Simulation summary

Q: What does PBE0 give for SrPb$_4$Te$_5$ (#166) (under biaxial strain of +1.6% in the (0001) plane)?
A: The calculated energy gap is 2.10 eV.

Q: What does optB88-vdW give for CaBaSbH (#186)?
A: The calculated energy gap is 1.88 eV.

Q: What does HSE06 give for NbCr$_2$TiO$_8$ (#21) (in the TiV$_2$NbO$_8$ lattice)?
A: The calculated energy gap is 0.00 eV.

Q: What does PBEsol+SOC give for ZrCoO$_3$ (#148)?
A: The calculated energy gap is 0.00 eV.